According to HSE06 on r²SCAN geometries, an In atom (bonded to 5 O; 1.98 Å from the defect) at an O vacancy (charge +2; the missing O was bonded to 1 In and 3 Zn; nearest metals Zn at 1.7 Å, In at 2.0 Å, Zn at 2.6 Å, Zn at 3.1 Å and Zn at 3.2 Å) in non-crystalline In-Zn oxide of metal composition In:Zn = 1:3 (remark: such values missed their lab check, which had only other elements; a learned potential made the glass; the sign means little, as η is near 1) has a ¹¹⁵In quadrupolar coupling constant C_Q of 65 MHz.